- gas-phase ion-pair formation e⁻ + PGMEA → CH3OCH2CHCH3⁺ (rearranged) + OAc⁻ + e⁻, parent molecule: 1-methoxy-2-propyl acetate: PBE0-D3(BJ)//ωB97X-D3(BJ) (remark: not checked against measurements) thermochemical threshold energy at 0 K 6.57 eV
- gas-phase dissociative ionization e⁻ + CF3CF=CH2 → CF3CFCH⁺ (rearranged) + H + 2 e⁻, parent molecule: 2,3,3,3-tetrafluoropropene: r2SCAN-D4//ωB97X-D3(BJ) thermochemical threshold energy at 0 K 12.44 eV
- reaction AlH(OH₂)(g) + e⁻ → Al(OH₂)(g) + H⁻(g): ωB97M-V//ωB97X-D3(BJ) (remark: not checked against measurements; a structure keeps a stray imaginary mode) thermochemical threshold energy at 0 K 2.41 eV
- e + TiF(OH)₃ → OH + TiF(OH)₂+ + 2e (dissociative ionization, gas phase): B2GP-PLYP-D3(BJ)//ωB97X-D3(BJ) (remark: not checked against measurements) thermochemical threshold energy at 0 K 12.43 eV
- gas-phase dissociative electron attachment e⁻ + SnEt2 → SnEt + C2H5⁻: ωB97M-V//ωB97X-D3(BJ) (remark: not checked against measurements) thermochemical threshold energy at 0 K 2.39 eV
- gas-phase dissociative ionization e⁻ + AlMe(SH) → AlMe⁺ + SH + 2 e⁻: B2GP-PLYP-D3(BJ)//ωB97X-D3(BJ) (remark: not checked against measurements) thermochemical threshold energy at 0 K 10.25 eV
- dissociative electron attachment to gas-phase CF₃CH₂I yielding CF₃CHI⁻ + H, parent molecule: 1,1,1-trifluoro-2-iodoethane: r2SCAN-D4//ωB97X-D3(BJ) (remark: not checked against measurements) thermochemical threshold energy at 0 K 2.15 eV
- ion-pair production in the gas phase (e + NiCl₂(NH₃) → NH₃⁺ + NiCl₂⁻ + e): B2GP-PLYP-D3(BJ)//ωB97X-D3(BJ) (remark: not checked against measurements) thermochemical threshold energy at 0 K 7.85 eV